Relaxed structures from a DFT study of F on C's site next to vanadium (V, which isn't a vacancy) on Si's site in SiC (P63mc); 4H polytype, on the quasi-cubic site of C and the quasi-cubic site of Si

They can include metastable forms, forms that only their symmetry keeps from distorting, and reference structures, such as a clean host or a free molecule. Many lattices were held, and may come from another functional. Learned potentials proposed many of the starting structures, and made any amorphous part.

A supercell with the defect (79 C, 1 F, 79 Si and 1 V atoms, charge +3, net moment 1 μB), relaxed in HSE06:
160
Lattice="-6.1558 10.6622 0 7.6948 -2.6655 -10.0772 -12.3116 -5.3311 0" pbc="T T T"
Si -4.643 -2.678 -10.057
Si -1.514 -2.676 -10.059
Si 1.545 -2.669 -10.074
Si -6.168 -0.009 -10.065
Si 0.024 -0.013 -10.057
Si -10.774 2.664 -10.052
Si -4.614 2.679 -10.067
Si -1.54 2.691 -10.06
Si 1.543 2.664 -10.076
Si -3.079 5.338 -10.074
C -6.175 -5.313 -8.203
C -3.055 -5.309 -8.207
C -7.698 -2.667 -8.19
C -4.616 -2.664 -8.182
C -1.536 -2.658 -8.186
C 1.532 -2.662 -8.188
C 4.588 -2.659 -8.201
C -9.227 -0.025 -8.208
C -6.153 0.001 -8.185
C -3.075 -0.002 -8.206
C 0.001 0.003 -8.184
C 3.075 0 -8.188
C -7.666 2.673 -8.21
C -4.609 2.665 -8.189
C -1.538 2.657 -8.186
C 1.539 2.662 -8.19
C -6.152 5.334 -8.19
C -3.078 5.331 -8.185
C -0.007 5.302 -8.203
C -10.767 2.665 -8.028
Si -4.614 -6.099 -7.6
Si 0 -3.553 -7.555
Si -6.166 -3.54 -7.556
Si -3.069 -3.536 -7.554
Si -7.688 -0.901 -7.559
Si -4.616 -0.886 -7.555
Si -1.536 -0.884 -7.555
Si 1.538 -0.89 -7.553
Si 4.606 -0.883 -7.562
Si -9.129 1.718 -7.588
Si -6.139 1.777 -7.557
Si -3.077 1.772 -7.558
Si 0.003 1.776 -7.553
Si 3.076 1.775 -7.558
Si -7.683 4.447 -7.568
Si -4.616 4.443 -7.557
Si -1.554 4.426 -7.554
Si 1.542 4.43 -7.566
Si -0.106 7.045 -7.61
Si -3.103 7.105 -7.555
V -10.832 2.674 -5.848
C -7.701 -6.217 -5.664
C -9.236 -3.555 -5.661
C -6.164 -3.54 -5.663
C -3.068 -3.536 -5.659
C -10.772 -0.897 -5.667
C -7.692 -0.896 -5.663
C -4.617 -0.887 -5.662
C -1.54 -0.881 -5.663
C 1.533 -0.888 -5.658
C -12.444 1.699 -5.694
C -9.128 1.717 -5.715
C -6.143 1.781 -5.662
C -3.079 1.768 -5.666
C -0.002 1.774 -5.659
C -7.691 4.445 -5.671
C -4.617 4.441 -5.664
C -1.551 4.419 -5.659
C -10.77 4.583 -5.705
C -6.164 7.11 -5.661
C -3.105 7.109 -5.658
Si -9.232 -0.017 -5.06
Si -7.674 2.673 -5.062
Si -0.009 5.282 -5.058
Si -9.204 5.357 -5.059
Si -6.18 -5.307 -5.048
Si -7.701 -2.664 -5.045
Si -4.617 -2.659 -5.042
Si -1.533 -2.651 -5.041
Si -6.155 0.002 -5.044
Si -3.078 -0.001 -5.037
Si -0.002 0.001 -5.038
Si 3.065 0.005 -5.04
Si -1.545 2.647 -5.041
Si -4.607 2.666 -5.047
Si 1.538 2.652 -5.042
Si -6.148 5.336 -5.048
Si -3.083 5.329 -5.042
Si -4.634 8.001 -5.038
Si -1.586 8.008 -5.047
C -7.689 -2.663 -3.155
C -4.618 -2.667 -3.151
C -12.325 -0.003 -3.16
C -9.234 0.014 -3.161
C -6.163 0.004 -3.152
C -13.845 2.657 -3.156
C -7.706 2.657 -3.162
C -4.617 2.662 -3.156
C -12.301 5.327 -3.156
C -9.239 5.341 -3.161
C -6.154 5.331 -3.154
C -3.076 5.33 -3.152
C -9.235 -5.331 -3.144
C -10.774 -2.672 -3.143
C -3.081 0 -3.144
C -0.003 0 -3.143
C -1.549 2.655 -3.146
C -7.693 8.007 -3.146
C -4.622 7.997 -3.143
F -10.961 2.761 -3.035
Si -10.781 -4.453 -2.508
Si -7.706 -4.43 -2.517
Si -12.326 -1.82 -2.512
Si -9.225 -1.811 -2.514
Si -6.151 -1.772 -2.517
Si -3.081 -1.773 -2.517
Si -13.868 0.882 -2.504
Si -7.684 0.884 -2.501
Si -4.618 0.887 -2.52
Si -1.539 0.877 -2.508
Si -15.409 3.559 -2.515
Si -12.454 3.633 -2.468
Si -6.118 3.566 -2.514
Si -3.081 3.553 -2.519
Si -10.775 6.237 -2.505
Si -4.613 6.22 -2.521
Si -7.663 6.251 -2.516
Si -6.155 8.896 -2.507
Si -10.784 0.588 -2.42
Si -8.971 3.715 -2.419
C -10.776 -4.446 -0.595
C -12.313 -1.778 -0.623
C -9.226 -1.776 -0.629
C -6.153 -1.775 -0.624
C -13.852 0.887 -0.619
C -10.773 0.879 -0.624
C -7.693 0.889 -0.619
C -4.62 0.891 -0.628
C -1.533 0.883 -0.595
C -15.386 3.552 -0.625
C -12.31 3.553 -0.632
C -9.225 3.558 -0.625
C -6.154 3.553 -0.625
C -3.082 3.554 -0.628
C -13.843 6.222 -0.63
C -10.77 6.221 -0.62
C -7.692 6.216 -0.629
C -4.618 6.214 -0.63
C -9.234 8.884 -0.623
C -6.154 8.892 -0.595
Si -10.765 -2.659 -0.009
Si -7.685 -2.665 0
Si -3.092 -0.001 -0.013
Si -10.776 2.666 -0.006
Si -4.615 2.662 0
Si -1.552 2.669 -0.009
Si -15.377 5.331 -0.01
Si -3.087 5.325 0
Si -7.701 7.991 -0.012
Si -4.614 7.983 -0.011
